With r²SCAN on r²SCAN+rVV10 geometries, we obtain for an O atom (bonded to H and C, and to Hf of the surface; donating an H bond to O) of intact adsorbed hexafluoroacetylacetone (enol) on bare m-HfO2(001) surface (surface coverage 0.95 nm⁻²) (remark: the surface is metastable, as it has a lower form; at best metastable, as a reacted form is lower; a bond of the surface opens) a ground-state q_Bader(O) of -1.21 e, an atoms-in-molecules (AIM) charge on O with the core vacancy present and its charge counted of -0.74 e and an adsorbate Bader electron gain in the core-hole state (overstates charge transfer) of 0.30.